## ditantalum pentoxide (Ta<sub>2</sub>O<sub>5</sub>) (Cmmm), (100) surface plane, 5.8 Å thin film
DFT (PBE) results
nearest-neighbor distance averaged over all atoms: 1.925 Å
distance between the top and bottom atomic planes of the slab: 5.205 Å
shortest nearest-neighbor distance: 1.893 Å

## MgCdZnO<sub>3</sub> (11-20) (P3m1), 10.1 Å thin film
DFT (PBE) results
nearest-neighbor distance averaged over all atoms: 1.988 Å
distance between the top and bottom atomic planes of the slab: 9.048 Å
shortest nearest-neighbor distance: 1.862 Å

## metallic silver (Ag) (R-3m), (11-20) surface plane, 7.1 Å thin film
r2SCAN meta-GGA results
nearest-neighbor distance averaged over all atoms: 2.817 Å
distance between the top and bottom atomic planes of the slab: 5.649 Å
shortest nearest-neighbor distance: 2.810 Å

## WMoTe<sub>4</sub> (C2/m), two-dimensional crystal, layer number N = 1
rev-vdW-DF2 results
nearest-neighbor distance averaged over all atoms: 2.729 Å
thickness between the outermost atoms: 3.627 Å
lattice parameter along the a axis: 3.535 Å
b: 6.125 Å

## TaW (Cmmm), (010) surface, 18.5 Å film
DFT (PBE) results
nearest-neighbor distance averaged over all atoms: 2.769 Å
distance between the top and bottom atomic planes of the slab: 16.18 Å
shortest nearest-neighbor distance: 2.704 Å

## trigonal diyttrium dioxide sulfide (11-20), 7.5 Å thin film
DFT (PBEsol) results
nearest-neighbor distance averaged over all atoms: 2.272 Å
distance between the top and bottom atomic planes of the slab: 5.869 Å
shortest nearest-neighbor distance: 2.124 Å

## Ti<sub>2</sub>MoAl (110) (Fm-3m), 8.9 Å thin film
DFT (PBEsol) results
nearest-neighbor distance averaged over all atoms: 2.644 Å
distance between the top and bottom atomic planes of the slab: 6.657 Å
shortest nearest-neighbor distance: 2.546 Å

## nickel monosilicide (NiSi), film, in (001) orientation,, thickness of about 8 Å, with substitution of the outermost Si by Ge
DFT (PBE) results
nearest-neighbor distance averaged over all atoms: 2.297 Å
thickness between the outermost atoms: 7.715 Å
nearest-neighbour distance from a substitution site to the rest of the slab: 2.394 Å

## CoCuAl (110) (F-43m), 9.7 Å thin film
DFT (PBEsol) results
nearest-neighbor distance averaged over all atoms: 2.336 Å
distance between the top and bottom atomic planes of the slab: 8.600 Å
shortest nearest-neighbor distance: 2.274 Å

## monoclinic ordered In0.25Ga0.25Al0.5P (0 1 0) (No. 8), 3.9 Å film
DFT (PBEsol) results
nearest-neighbor distance averaged over all atoms: 2.318 Å
distance between the top and bottom atomic planes of the slab: 2.583 Å
shortest nearest-neighbor distance: 2.281 Å

## SnSi<sub>2</sub>O<sub>6</sub> (001) (C2/c), 5.1 Å thin film
DFT (PBE) results
nearest-neighbor distance averaged over all atoms: 1.697 Å
distance between the top and bottom atomic planes of the slab: 4.208 Å
shortest nearest-neighbor distance: 1.579 Å

## Co<sub>3</sub>Pd (110) (Pmmm), 8.3 Å thin film
DFT (PBEsol) results
nearest-neighbor distance averaged over all atoms: 2.413 Å
distance between the top and bottom atomic planes of the slab: 6.400 Å
shortest nearest-neighbor distance: 2.334 Å

## MgPb (100) (C2/m), 5.5 Å thin film
DFT (PBEsol) results
remark: doubtful
nearest-neighbor distance averaged over all atoms: 3.163 Å
shortest nearest-neighbor distance: 3.163 Å

## AgCuIn<sub>4</sub> (100) (I422), 13.5 Å thin film
r2SCAN meta-GGA results
nearest-neighbor distance averaged over all atoms: 2.751 Å
distance between the top and bottom atomic planes of the slab: 12.41 Å
shortest nearest-neighbor distance: 2.693 Å

## Sn<sub>2</sub>Pt<sub>2</sub>S<sub>7</sub>Se (Cm), two-dimensional crystal, 2 monolayers
r2SCAN+D3(BJ) results
nearest-neighbor distance averaged over all atoms: 2.452 Å
thickness between the outermost atoms: 8.833 Å
average spacing between adjacent layers: 5.787 Å

## 2H-stannic sulfide, two-dimensional crystal, 2 monolayers
PBE+D3(BJ) results
nearest-neighbor distance averaged over all atoms: 2.584 Å
thickness between the outermost atoms: 8.789 Å
average spacing between adjacent layers: 5.825 Å